When C16H18N2S2 in P2_1/c, #14 is calculated with r²SCAN+rVV10, the S quadrupolar coupling constant CQ (absolute value) is 26.6 MHz and the highest S NQR frequency is 13.8 MHz.
We ran DFT-r2SCAN on ScCuIn2 in I4/mmm, #139 and found that its Im ε_inter at ħω = 3 eV is 12 and its Im ε_inter at ħω = 5 eV is 7.6.
We ran DFT-r2SCAN on Mg2Ni3In2 in R-3m, #166 and found that its distance between the nearest magnesium and nickel atoms is 2.55 Å and its distance between the nearest nickel and indium atoms is 2.62 Å.
When Cs3Rb3MnCl8 in R-3m, #166 is calculated with r²SCAN+U+rVV10, the Cs 5p orbital occupancy per atom is 6.0, the mean energy of the filled cesium 5p states measured from the valence band edge is -6.91 eV, the Rb 4p orbital occupancy per atom is 6.0, the mean energy of the filled rubidium 4p states measured from the valence band edge is -9.25 eV, the Mn 3d orbital occupancy per atom is 5.2 and the mean energy of the filled manganese 3d states measured from the valence band edge is -2.42 eV.
When CsCaCuH4 in P2_1/m, #11 is calculated with DFT-r2SCAN, the Eg (r2SCAN, no SOC) is 2.55 eV.
When MgNiRh2N in P4/mmm is calculated with DFT-r2SCAN, the spectral extent of optical hyperbolicity is 0.00 eV and the average interband contribution to Im(ε) in the 800–2500 nm range is 42.
When Y4GeSbSe2 in P2/m, #10 is calculated with r²SCAN+rVV10, the Vzz at the Ge nucleus is 0.95 ×10²¹ V/m², the EFG asymmetry parameter η at the Ge site is 0.52, the Ge quadrupolar coupling constant CQ (absolute value) is 4.50 MHz, the highest Ge NQR frequency is 0.734 MHz, the Vzz at the Sb nucleus is 2.27 ×10²¹ V/m² and the EFG asymmetry parameter η at the Sb site is 0.59.
When C6H18I2N2 in P2_1/c, #14 is calculated with r²SCAN+rVV10 shifted to the HSE06 gap, the refractive index along the b axis at 589 nm is 1.72, the n(589 nm) at 39° from the a axis is 1.74 and the refractive index (589 nm, 40° from c) is 1.76.